When an yttrium-on-aluminum substitution in wurtzite aluminium nitride (P6_3mc) (charge +1, spin 1/2, about Cs symmetry, nucleus: N with 3 Al at 1.91 to 1.96 Å and 1 Y at 2.21 Å, with the most spin) is calculated with r²SCAN on HSE06 geometries (remark: in a test radical the isotropic part was over 25% off the all-electron value), the a_iso(¹⁴N) is 37.9 MHz and the ¹⁴N anisotropic hyperfine constant b (A∥ = a + 2b) is 28.5 MHz.
When an osmium-on-gallium substitution in ZB gallium monoarsenide (total magnetic moment 0 μB for q = +1 and 1 μB for q = 0) is calculated with HISS (remark: such values missed their lab check), the PL FWHM (0 K, electron capture, initial charge +1) is 0.13 eV and the free-to-bound emission linewidth at 0 K (hole capture in charge state 0) is 0.13 eV.
When a strontium-on-hafnium substitution in hafnium zirconate (HfZrO4) (Pc) (total magnetic moment 1 μB for q = +1 and 0 μB for q = 0) is calculated with DD-r²SCAN (remark: the same atoms are lower as another defect), the ΔQ in the one-dimensional configuration coordinate diagram (+1/0) is 2.89 amu^½ Å and the largest shift in atomic position between the relaxed +1 and 0 charge states is 0.23 Å.
When CH3CH(CH3)OH* → CH3C(CH3)OH* + H* on Ru(0001) precovered with 1.3 hfac nm⁻² (1.59 nm² cell, hfac: hexafluoroacetylacetonate) is calculated with harmonic transition-state theory on optB88-vdW//rev-vdW-DF2 (remark: the same calculation in rev-vdW-DF2 missed its lab check on clean surfaces' barriers; any barrier to entering the layer is left out; may be too fast, as any rise to the separated fragments isn't counted), the base-10 logarithm of the reaction probability per incident gas molecule at 300 °C, if not blocked by the layer is -0.1.
We ran HSE06 on a fluorine-on-oxygen substitution next to a titanium-on-magnesium substitution in magnesium monoxide (MgO) (Fm-3m) (charge +1, spin 1, about C4v symmetry, nucleus: F with 5 Mg at 2.10 to 2.22 Å and 1 Ti at 2.24 Å, part of the defect, 2.24 Å from the atom with the most spin) (remark: in a test radical the isotropic part was over 25% off the all-electron value) and found that its ¹⁹F isotropic hfc constant is 2.71 MHz and its axial component b of the fluorine-19 hyperfine interaction (A∥ = a_iso + 2b) is -9.48 MHz.
We ran HISS on a near-interface Ga dangling bond with three N back-bonds at HfO2/GaN(0001) (0.7 Å into the GaN from interface 1, the Ga face, (0001), of GaN against HfO2, total charge 0, reaction: Ga-H + HF → Ga-F + H2) (remark: one path at one site in one model; not checked against measurements) and found that its initial-state energy relative to the isolated neutral passivated site and gas-phase HF is 0.08 eV, its transition-state energy relative to the isolated neutral passivated site and gas-phase HF is 0.67 eV, its E_FS relative to isolated neutral passivated site + HF(g) is -0.48 eV and its total-energy change from separated reactants to separated products is -0.95 eV.
When a gallium-on-aluminum substitution next to an oxygen self-interstitial in sapphire (aluminum(III) oxide) (charge +1, spin 1/2, about C1 symmetry, nucleus: O with 1 O at 1.32 Å and 1 Al at 1.77 Å, part of the defect and with the most spin) is calculated with r²SCAN on HSE06 geometries (remark: in a test radical the isotropic part was over 25% off the all-electron value), the isotropic ¹⁷O hyperfine constant A_iso is -63.2 MHz and the uniaxial hyperfine constant b of the oxygen-17 nucleus (A∥ = a + 2b) is -90.3 MHz.
We ran HSE06-D3(BJ)//r²SCAN+rVV10 on the reaction Sn* + 4 F* + 4 SiH4(g) → Sn vacancy + SnH4(g) + 4 SiH3F(g) at a top Sn atom (originally bonded to 6 F) on SnF4(001) (1.65 nm² surface cell) (remark: r2SCAN+rVV10 missed its lab check on which materials etch) and found that its overall reaction energy per atom removed is 0.85 eV.
When the CH2OH adsorbate on Rh(111) precovered with acetylacetonate (acac) at an areal density of 1.9 nm⁻² (1.57 nm² cell, acac: acetylacetonate) is calculated with rev-vdW-DF2, the q_ads (Bader) is 0.00 e, the adsorption-induced work function change is -0.06 eV and the harmonic ν_max of the adsorbate is 3132 1/cm.
We ran rev-vdW-DF2 on the band of the O-H stretch of OH bonded to two Hf (the lower in wavenumber of 2 such; one mode per cell) at the reacting site after the step O-HfCl3* + H2O → O-HfCl2(OH)* + HCl (earlier: HfCl4 binds at O-H and loses Cl as HCl) on a-HfO2 surface at a coverage of 6.7 OH/nm² (cell area 1.2 nm²) (remark: not checked against measurements; one small patch, and a learned potential made the glass; the product may have lower forms) and found that its infrared intensity I_⊥ (per cell, field perpendicular to the surface plane) is 12 km/mol.
We ran LAK on r²SCAN geometries on an O atom (bonded to 1 In, 1 Ga and 1 Zn; 3.24 Å from the defect) at an O vacancy (charge +2; the missing O was bonded to 2 In, 1 Ga and 1 Zn; nearest metals In at 2.5 Å, Zn at 2.5 Å, In at 2.6 Å, Ga at 3.1 Å and Ga at 3.1 Å) in amorphous In-Ga-Zn-O (In:Ga:Zn = 3:2:1) (remark: such values missed their lab check; a learned potential made the glass) and found that its oxygen-17 quadrupolar coupling C_Q is 2.71 MHz.
We ran RPBE//r²SCAN+rVV10 on the etch step (*Ge)2(*GeH)Ge(SH) + HF(g) → (*Ge)(*GeH)GeF(SH) + *GeH (HF breaking the Ge-Ge back bond) on Ge(100)-(2×1) slab, one SH plus one H per dimer, every SH on the same row side (site Ge starting with bonds to S at 2.26 Å and to Ge at 2.45, 2.46, 2.50 Å, 1.28 nm² cell) (remark: not checked against measurements) and found that its reactant adsorption energy before reaction (negative means binding) is -0.12 eV, its reaction energy from the separated reactants to the product is 0.83 eV and its E_rxn at the lowest-energy site found, separated reactants → product is 0.66 eV.
When an AA-stacked parallel bilayer of GaSe (AbbA AbbA) (1 GPa pressure applied perpendicular to the layers, first letter is the lowest site, anion sites in capitals) is calculated with rev-vdW-DF2 (remark: not checked against measurements; sensitive to the choice of valence shells), the relative energy (enthalpy) with respect to AbbA BccB stacking is 117.31 meV per unit cell and the interlayer gap Δz between the interfacial atomic planes is 3.665 Å.
We ran r²SCAN+rVV10 on a 4-atom Nb cluster on bare Si(100), with buckled dimers (p(2×2)) (lowest flat-lying form) (remark: an atom lies within the surface; the flat form isn't level) and found that its d_min(Nb-Nb) in the cluster is 2.66 Å, its d_min(Si_surf) is 2.55 Å, its q_B(cluster) is 2.60 e, its cluster-projected net spin moment, Hirshfeld scheme is 1.4 Bohr magnetons and its adhesion energy relative to the free cluster frozen in its supported geometry (positive = bound) is 14.03 eV.
When one adsorbed V atom on an Ir(111) substrate is calculated with transition-state theory on r²SCAN+rVV10 (remark: this method missed its lab check on barriers), the surface-diffusion hop rate per path, lowest-barrier direction, 25 °C is 17000 s⁻¹, the surface-diffusion hop rate per path, lowest-barrier direction, 100 °C is 880000 s⁻¹, the surface-diffusion hop rate per path, lowest-barrier direction, 250 °C is 8.2e+07 s⁻¹ and the surface-diffusion hop rate per path, lowest-barrier direction, 400 °C is 1e+09 s⁻¹.
When an extra Ru atom in amorphous CaMgSi2O6 (charge +3, Fermi level at mid-gap, mean over cells' lowest sites) is calculated with r²SCAN (remark: not checked against measurements; a learned potential made the glass), the heat of solution relative to bulk Ru is 4.08 eV and the solution energy relative to a free Ru atom is -2.20 eV.
When a Zn atom (neighbours O at 1.90, 1.96 and 2.00 Å; H at 1.67 Å; nearest metal Zn at 3.01 Å; 1.67 Å from the defect) at interstitial H (charge -1; as H on metal; nearest metals Zn at 1.7 Å, Zn at 1.8 Å, Zn at 2.7 Å, Zn at 3.0 Å and Zn at 3.3 Å) in amorphous Ga-Zn-O with Ga:Zn = 1:2 is calculated with r²SCAN (remark: not checked against measurements; a learned potential made the glass; usually not the lowest form at this charge; includes a lasting rearrangement of the glass; without the cell's charged background, about 0.2 eV higher per unit of positive charge; with the core hole its sign may differ), the Zn 1s binding energy shift in the initial-state approximation, relative to the Zn mean in the pristine film is -0.09 eV and the initial-state Zn 1s core-level binding energy shift relative to the same atom in the defect-free structure is 0.42 eV.
We ran r²SCAN ΔSCF on r²SCAN+rVV10 geometries on a C atom (in C7H12NOZr; bonded to H, 2 C and Zr; one of 5 alike) of the adsorbed product of the step O-Zr(C5H5)(NMe2)2* + H2O → O-Zr(C5H5)(NMe2)(OH)* + HNMe2 (earlier: ZrCp(NMe2)3 binds at O-H and loses NMe2 as HNMe2) on a-Ta2O5 with OH coverage of 4.7 nm⁻² (surface concentration Γ = 0.79 nm⁻²) (remark: not checked against measurements; one small patch, and a learned potential made the glass; the surface is metastable, as it has a lower form; the product may have lower forms) and found that its core-level C 1s binding-energy shift relative to C bonded to H, 2 C and Zr in gaseous ZrCp(NMe2)3 is -0.08 eV, its initial-state part of the C 1s shift (relative to C bonded to H, 2 C and Zr in gaseous ZrCp(NMe2)3) is 0.58 eV and its final-state (screening) part of the C 1s shift (relative to C bonded to H, 2 C and Zr in gaseous ZrCp(NMe2)3) is -0.66 eV.
When a Ga atom (with a share of the trapped electrons; neighbours O at 1.83, 1.97 and 2.00 Å; nearest metal Ga at 2.46 Å; 2.41 Å from the defect) at interstitial H (charge -1; as a hydroxyl; nearest metals Zn at 2.4 Å, Ga at 2.4 Å, Ga at 2.4 Å, Zn at 2.5 Å and Ga at 2.6 Å) in amorphous Ga-Zn oxide (Ga:Zn = 2:1) is calculated with LAK ΔSCF on r²SCAN geometries (remark: not checked against measurements; a learned potential made the glass; metals trap two of the electrons; includes a lasting rearrangement of the glass; without the cell's charged background, about 0.2 eV higher per unit of positive charge), the Ga 2p XPS binding energy shift vs. the mean over Ga atoms in the defect-free film is -0.38 eV.
We ran r²SCAN+rVV10 on Sr/Ge co-doped rocksalt AlN with 8.33% Sr and 8.33% Ge on the cation sites (0 GPa, Al40Sr4Ge4N48 quasirandom supercell, single configuration) (remark: this method missed its lab check) and found that its ΔE vs. wurtzite (B4) is 461.5 meV per formula unit.
We ran TASK on r²SCAN geometries on ZnSe (F-43m) with 6.25% of the Se atoms replaced by P (1.4×10²¹ cm⁻³) (periodic neutral impurities, r2SCAN lattice of the undoped host, spin-orbit coupling neglected) (remark: not checked against measurements) and found that its free holes per dopant is 1.
We ran HSE06 on interstitial H near the β-Ga2O3(-201)/a-SiO2 interface (5.2 Å into the β-Ga2O3 from interface 2, bonded to 1 O at charge +1, bonded to 2 Ga at charge -1) (remark: one site in one model; one charge is only metastable; the H stays a proton, with its electrons on the stack's own atoms; its depth differs with its charge; this method missed its lab check) and found that its thermodynamic transition level ε(+1/0) relative to the β-Ga2O3 VBM is 4.70 eV, its transition level below conduction band of β-Ga2O3 (+1/0) is -0.51 eV, its Fermi level above the amorphous SiO2 VBM at which charge states +1 and 0 have equal formation energy is 5.10 eV and its thermodynamic transition level (+1/0), energy below the conduction band minimum of amorphous SiO2 is 2.37 eV.
When Ga on Zn's site next to interstitial O in InGaZnO4 (P2/m) (with its cations ordered, net spin 1 μB at charge 0 and 0 μB at charge -1) is calculated with DD-r²SCAN (remark: one charge is never the lowest (negative U); such values missed their lab check), the vertical excitation energy from the defect level to the CBM, initial charge state -1 is 3.15 eV and the vertical photoluminescence energy for hole capture at charge -1 is 0.93 eV.
When molybdenum diffusing by the vacancy mechanism in ruthenium monoaluminide (RuAl) (Pm-3m) (Mo substituting for Ru together with an Ru vacancy as the initial state, whose lowest-energy solute-vacancy complex places Mo on an Al site) is calculated with RPBE on r²SCAN geometries (remark: not checked against measurements; an upper bound; activation energies built on it missed their lab check), the migration barrier in all three dimensions is 2.41 eV and the highest saddle-point energy for solute jumps, relative to the most stable solute–vacancy pair is 1.79 eV.
We ran LAK with a full core hole on r²SCAN geometries on an O atom (neighbours Ga at 1.85 Å (which has 5 O), Ga at 2.05 Å (5 O), In at 2.18 Å (6 O), In at 2.29 Å (7 O)) in amorphous In-Ga oxide (In:Ga = 2:1) (defect-free, quenched sample 4, 1 eV broadening, energy scale calibrated to ZnO's measured peak) (remark: not checked against measurements; a learned potential made the glass) and found that its oxygen K-edge photoabsorption cross section at peak 1 of 2 is 0.88 Mb and its O K-edge XAS intensity at the top of peak 2 of 2 (as a cross section) is 1.00 Mb.
We ran transition-state theory on RPBE with r²SCAN+rVV10's prefactor on a single Co atom adsorbed at a close-packed step of Au(100) (remark: the same calculation in r2SCAN+rVV10 missed its lab check on barriers; the prefactor is assumed, and may be tenfold off) and found that its k_ex,down per path (T = 25 °C) is 1.3e+10 s⁻¹, its k_ex,down per path (T = 100 °C) is 4.1e+10 s⁻¹ and its k_ex,down per path (T = 250 °C) is 1.6e+11 s⁻¹.
When an ordered alloy with Si substituting for 1 of 16 Mo atoms in molybdenum (Mo) (Im-3m) (neutral Mo15Si supercell, space group Pm-3m, uniaxial tension along [100], transverse stresses relaxed) is calculated with r²SCAN, the true stress at 15% elongation is 25.6 GPa.
We ran harmonic transition-state theory on r²SCAN+rVV10//rev-vdW-DF2 on the reaction Co(tmeda)Cl2* → Co(tmeda)Cl* + Cl* on Si-terminated CoSi2(111) precovered with 2.7 N(CH3)2 per nm² (1.49 nm² cell, tmeda: tetramethylethylenediamine) (remark: the same calculation in rev-vdW-DF2 missed its lab check on clean surfaces' barriers; only an estimate, as no saddle converged; may be too fast, as any rise to the separated fragments isn't counted) and found that its base-10 logarithm of the reaction probability per incident gas molecule at 300 °C, if not blocked by the layer is 0.0.
We ran LAK on r²SCAN geometries on an O atom (bonded to 1 In and 3 Ga; 3.34 Å from the defect) at an O vacancy holding one H (charge -1; as H on metal; the missing O was bonded to 1 In and 2 Ga; nearest metals In at 1.8 Å, Ga at 1.8 Å, Ga at 2.4 Å, Ga at 3.2 Å and Ga at 3.3 Å) in amorphous In-Ga-Zn oxide (In:Ga:Zn = 1:4:1) (remark: such values missed their lab check; a learned potential made the glass; metals trap two of the electrons, and in HSE06 such forms are almost never as stable as charge +1) and found that its oxygen-17 quadrupolar coupling C_Q is 2.89 MHz.
When a C atom (in C5H7O2; bonded to O and 2 C; one of 2 alike) of reacted acetylacetone (enol) (split into C5H7O2 (on Si) and H (on O)) on dried amorphous SiO2, with strained, exposed Si and 1.4 free OH per nm² (coverage 0.69 per nm²) is calculated with r²SCAN ΔSCF on r²SCAN+rVV10 geometries (remark: not checked against measurements; one small patch, and a learned potential made the glass; the surface is metastable, as it has a lower form; other products may be lower; less sure, as electrons probably drifted into a level that the hole pulls down), the ΔBE of C 1s with respect to C bonded to O and 2 C in isolated acetylacetone (C-O 1.25 Å, C-C 1.43 to 1.50 Å) is 0.74 eV and the final-state (screening) part of the C 1s shift (relative to C bonded to O and 2 C in gaseous Hacac, C-O 1.25 Å, C-C 1.43 to 1.50 Å) is -0.96 eV.
When the gas-phase ligand exchange SiH(CH3)3 + GeH4 → SiH2(CH3)2 + GeH3CH3 is calculated with r²SCAN-D4//ωB97X-D3(BJ) (remark: not checked against measurements), the ΔH‡ (298 K, singlet path, vs. separated reactants) is 312.5 kJ/mol.
When an O atom (in C5H7O2; bonded to C, and to 2 W of the surface) of the adsorbed product of the step Cu(acac)2 → Cu(acac)* + acac* on adsorbate-free W (110) facet (surface concentration Γ = 0.88 nm⁻²) is calculated with r²SCAN+rVV10 (remark: the product may have lower forms), the O–C bond length is 1.40 Å, the minimum O–W bond distance to the substrate is 2.11 Å, the maximum O–W bond distance to the substrate is 2.18 Å and the vertical offset Δz from the highest non-H atom of the pre-adsorption surface is 1.7 Å.